Simulation summary

- skutterudite CoAs3 (Im-3): AM05 aggregate shear modulus 92.2 GPa, effective isotropic Young modulus Y 223 GPa, effective isotropic Poisson ratio 0.212, C11 272 GPa, C12 58.2 GPa, C13 58.2 GPa